Computed values

With r²SCAN, we obtain for tetragonal PbMgCs2Te4 in I-42m, No. 121 (remark: without LO-TO splitting) an ω_max(Γ) of 237 cm^-1.

With PBEsol, we obtain for Ca2Au4ZnGaIn2 in C222 (on the lattice of Ba2Au4ZnGaIn2) (remark: without LO-TO splitting) an ω_max(Γ) of 155 cm^-1.

Calculations on HgMg3Se3Te in P3m1 (-2.4% biaxial strain in the (11-20) plane) with r²SCAN (remark: without LO-TO splitting) yield an ω_max(Γ) of 296 cm^-1.

With PBEsol, we obtain for orthorhombic In4PBiSb2 in Amm2, No. 38 (remark: without LO-TO splitting) an ω_max(Γ) of 271 cm^-1.